1. zinc-blende GaP (F-43m), neutral Ga-on-P antisite, 32-atom cell: TASK (remark: doubtful: the moment doesn't fit the electron count, so bands are partly filled on this k-mesh) net spin moment of the cell 0.889 μB, largest spin moment on one atom 0.132 μB
2. Ga2Al2AsPSb2 (Pm, #6), neutral Va_Sb center (site 2 of 2), periodic cell with 32 atoms: DFT-PBE (remark: doubtful) net spin moment of the cell 0.162 μB, largest spin moment on one atom 0.010 μB